DFT results

formula & space group & system & theory & remark & result \\
\hline
PtNb$_{3}$Hf$_{2}$ & R$\bar{3}$m & - & PET-OMAD-S (machine-learned potential) & without LO-TO splitting & highest phonon wavenumber at q = 0 (without LO–TO splitting) 275 cm^-1 \\
InSe & C2/m & -4.5% uniaxial strain along [001], other dimensions held & rVV10 & doubtful: it relaxed to a cell whose proportions differ from the given one's by over 8% & frequency of the lowest Γ-point optical mode (negative values denote imaginary frequencies) 44.95 cm^-1 \\
Te$_{2}$Se & P6$_{3}$mc & - & rSCAN & - & calculated band gap E$_{g}$ 0.63 eV \\
In$_{2}$AgNiPd & P3m1 & at 4 GPa & vdW-DF3-opt1 & - & electronic density of states near the Fermi level (within about 0.2 eV) 0.511 states/eV per atom \\